## Ti6Ir5Cu (Cmmm)
r2SCAN meta-GGA results
modulus of elasticity in shear: 76.3 GPa
Young modulus: 206 GPa
Poisson ratio: 0.35
ρ: 12.3 g/cm³
hydrostatic bulk modulus: 225 GPa
Ranganathan–Ostoja-Starzewski anisotropy index: 0.41

## Zr8RhPd3 (P4/mmm)
r2SCAN meta-GGA results
formation energy from the elements: -0.51 eV per atom

## InPO4·H2O (P-1)
r2SCAN meta-GGA results
EFG tensor eigenvalue V_zz for In: 5.47 ×10²¹ V/m²
electric field gradient asymmetry η at the indium nucleus: 0.23
In quadrupolar coupling magnitude: 102 MHz
frequency of the uppermost In NQR line: 17.0 MHz
EFG tensor eigenvalue V_zz for P: 1.63 ×10²¹ V/m²
electric field gradient asymmetry η at the phosphorus nucleus: 0.71

## SrSiN2 (Pna21)
r²SCAN shifted to the HSE06 gap results
refractive index n (λ → ∞): 2.10
ion-clamped dielectric constant: 4.41
n(589 nm): 2.15
Δn(λ → ∞): 0.027
589 nm birefringence: 0.033
Abbe number: 29

## Hg3AsS4Cl (P63mc)
r²SCAN with spin–orbit coupling results
hole-band spin splitting: 7 meV
spin-splitting energy ΔE (CB): 3 meV

## K2GeO2S (C2/m)
r2SCAN meta-GGA results
number of 2p electrons per oxygen atom in filled states: 5.1
occupied O 2p band centre relative to the VBM: -2.14 eV
number of 3p electrons per sulfur atom in filled states: 4.9
occupied S 3p band centre relative to the VBM: -0.88 eV

## RbAgS3 (C2/c)
r²SCAN+rVV10 results
mean net atomic charge of Rb from Bader analysis: 0.84 e
mean net atomic charge of Ag from Bader analysis: 0.34 e
mean net atomic charge of S from Bader analysis: -0.39 e

## Cs2HgCl (Cmcm)
r²SCAN+rVV10 results
product of resistivity and electron mean free path along the least favourable axis: 483 ×10⁻¹⁶ Ω m²